DFT results

Q: What does vdW-DF2 give for Cr(CO)6 on O-precovered Ir(111) (quarter monolayer, fcc hollows, 2×2 periodicity) (coverage 0.98 per nm², reacted: split into CrC4O4 (on Ir), CO2 (with O from the surface, unbound) and CO (on Ir), 2 Cr-C bonds opened) (remark: not checked against measurements; other products may be lower)?
A: The energy of reactive adsorption from the gas phase, negative for exothermic adsorption is -1.92 eV.

Task: estimate the harmonic transition-state theory on r2SCAN+rVV10//rev-vdW-DF2 result for the formation of adsorbed 1,3-cyclohexadiene and O* from cyclo[CH(O)CH2CH2CHCHCH]* on Ru(10-15) (chd: 1,3-cyclohexadiene) (remark: the same calculation in rev-vdW-DF2 missed its lab check on barriers).
Answer: log10 of the rate constant of the forward reaction in s⁻¹ at 200 °C 9.6, log10 of the rate constant of the forward reaction in s⁻¹ at 300 °C 10.3, log10 of the rate constant of the forward reaction in s⁻¹ at 400 °C 10.8 and log10 of the reverse rate coefficient in s⁻¹ per surface site at 300 °C, for unit coverages of the reacting species -3.2

Task: estimate the HSE06 on r2SCAN geometries result for an O atom (bonded to 2 Ga and 1 Zn; 3.48 Å from the defect) at an O vacancy (charge +2; the missing O was bonded to 2 Ga and 2 Zn; nearest metals Ga at 1.8 Å, Ga at 2.4 Å, Zn at 2.5 Å, Zn at 2.8 Å and Zn at 2.8 Å) in amorphous Ga-Zn-O with Ga:Zn = 1:1 (remark: such values missed their lab check; a learned potential made the glass; includes a lasting rearrangement of the glass).
Answer: NQCC C_Q for ¹⁷O 4.58 MHz

Q: What does B3LYP-D4/C-PCM with no outer waters give for Mg(H3SiO4)(H2O)5⁺ (aq) (octahedral, singlet, ligand bound by 1 O, protonated at O ×3; ligand, in any protonation state: silicate)?
A: The largest harmonic vibrational wave number ν̃ is 3841 cm^-1.